Compound & Space group & System & Method & Remark & Result \\
\hline
RbKNaBi & F-43m & - & HSE06 & - & V/N 36.6 Å³ per atom \\
BaSeBr & Immm & - & PBEsol & - & static ε_r 7.4 \\
Rh4Ni & I4/m & - & r2SCAN & - & lowest optical phonon frequency at Γ (imaginary shown as negative) 156.0 cm⁻¹ \\
InGaSTe2 & Cc & - & r2SCAN & - & lattice parameter along the a axis 12.62 Å; lattice constant b 7.225 Å; unit-cell parameter c 8.168 Å; mass density 4.906 g/cm³; average nearest-neighbour interatomic distance 2.436 Å; angle β between the conventional lattice vectors a and c 120.9 ° \\
Sr2Ca2Pb2P2BiSb & Cm & - & PBEsol & - & lowest optical phonon frequency at Γ (imaginary shown as negative) 30.50 cm⁻¹ \\
ordered In0.2Al0.8Sb & Imm2 & -1.5% biaxial strain parallel to (001) & r2SCAN & - & static ε_r 12.3 \\
PdAu2Zn & I-4m2 & on the lattice of NiAu2Zn & LDA & - & mean density of states in a window of roughly ±0.2 eV centred on E_F 0.246 states/eV per atom; mean carrier speed at the Fermi energy 10.80 10⁵ m/s \\
ZrTaNb2 & Fm-3m & - & PBEsol & - & calculated VBM–CBM gap 0.00 eV \\
LuSnSbO6 & P312 & - & PBEsol & - & effective mass of electrons 0.32 m_e \\
YPdSi2 & R-3m & - & rSCAN & doubtful: it includes the strain energy of another functional's geometry & enthalpy of formation -0.78 eV atom⁻¹ \\
CsAlSe2 & C2/c & - & HSEsol & - & calculated VBM–CBM gap 3.64 eV \\
BaTcN3 & Cmcm & - & r2SCAN & - & V/N 16.2 Å³ per atom \\